First-principles data

Within DFT-PBE, Al3Rh in Pm-3m, no. 221 (uniaxial strain ε = -2% along [111]) is found to have a D(E) averaged from about 0.2 eV below to about 0.2 eV above EF of 0.325 states/eV per atom, a Fermi-surface average of vF of 6.097 10⁵ m/s, a total energy per atom referenced to zero strain of 2.929 meV per atom and a uniaxial stress σ (positive in tension) of -3.462 GPa.
Within DFT-PBEsol, CGaGeV in P3m1, no. 156 is found to have a D(E) averaged from about 0.2 eV below to about 0.2 eV above EF of 0.627 states/eV per atom, a spin polarization P close to the Fermi level of -17.11 % and a maximum local spin moment of 1.477 μ_B.
Within DFT (r2SCAN), Nb4OP2 in P-6m2, no. 187 (in the V4P2O lattice) is found to have a D(E) averaged from about 0.2 eV below to about 0.2 eV above EF of 0.617 states/eV per atom.
Within DFT-PBEsol, C2VW in Pmm2, no. 25 ((001) biaxial strain, ε = +3%) is found to have a D(E) averaged from about 0.2 eV below to about 0.2 eV above EF of 0.738 states/eV per atom, a Fermi-surface average of vF of 3.026 10⁵ m/s, a total energy per atom referenced to zero strain of 36.68 meV per atom and an average in-plane stress (σxx + σyy)/2 (tensile > 0) of 19.65 GPa.
Within DFT-PBEsol, CoCuNi in I4mm, no. 107 is found to have a D(E) averaged from about 0.2 eV below to about 0.2 eV above EF of 0.888 states/eV per atom, a Fermi-surface average of vF of 3.194 10⁵ m/s, a spin polarization P close to the Fermi level of -64.23 %, a Hill shear modulus of 93.01 GPa, a Young's modulus E in the Hill approximation of 242.3 GPa and a c11 of 365.4 GPa.
Se4TaV in P-6m2, no. 187 ((0001) biaxial strain, ε = -1%) was studied in DFT (r2SCAN), where its D(E) averaged from about 0.2 eV below to about 0.2 eV above EF equals 0.414 states/eV per atom, its spin polarization P close to the Fermi level equals 5.11 % and its maximum local spin moment equals 1.123 μ_B.
Within PW91, CdMnBi2 in P4/nmm (remark: not the ground state) is found to have a D(E) averaged from about 0.2 eV below to about 0.2 eV above EF of 0.739 states/eV per atom, a spin polarization P close to the Fermi level of -42.28 % and a maximum local spin moment of 3.380 μ_B.
Within DFT-PBEsol, ordered In0.5GaAl0.5Se3 in R3, no. 146 (uniaxial strain ε = -1% along [0001]) (remark: doubtful: the k-mesh, or the interpolation on it, may be too coarse) is found to have a D(E) averaged from about 0.2 eV below to about 0.2 eV above EF of 0.012 states/eV per atom.
CoO2Zn in P3m1, no. 156 was studied in TPSS (remark: not the ground state; doubtful), where its D(E) averaged from about 0.2 eV below to about 0.2 eV above EF equals 0.026 states/eV per atom and its spin polarization P close to the Fermi level equals -10.90 %.
Within GFN1-xTB (tight binding), CGe2Si3 in Imm2, no. 44 ((001) biaxial strain, ε = +1.5%) is found to have a D(E) averaged from about 0.2 eV below to about 0.2 eV above EF of 0.045 states/eV per atom, a total energy per atom referenced to zero strain of 3.808 meV per atom and an average in-plane stress (σxx + σyy)/2 (tensile > 0) of 2.218 GPa.
Within DFT-PBEsol, FeO6RuSr2 in P4/mmm, no. 123 is found to have a D(E) averaged from about 0.2 eV below to about 0.2 eV above EF of 0.453 states/eV per atom, a spin polarization P close to the Fermi level of 22.27 % and a maximum local spin moment of 3.100 μ_B.
Al4Ge4LuSr in P2/m, no. 10 was studied in DFT-PBE, where its D(E) averaged from about 0.2 eV below to about 0.2 eV above EF equals 0.210 states/eV per atom.